Compound, Space group, System, Theory, Average outward breathing displacement of the defect's nearest neighbours [angstrom], Largest atomic shift in the host crystal [angstrom]
Au2InPd, I-4m2, "neutral Pd_In center, supercell of 32 atoms", DFT (r2SCAN), -0.024, 0.054
AlFe4Hf, F-43m, "neutral V_Fe center, supercell of 24 atoms", DFT (PBEsol), -0.025, 0.036
GeSi2C2Sn, P63mc, "neutral Sn-on-Ge antisite, 36-atom cell", DFT (r2SCAN), 0.132, 0.150
LuO4P, I4_1/a, "neutral V_Lu center, supercell of 24 atoms", DFT (r2SCAN), 0.094, 0.188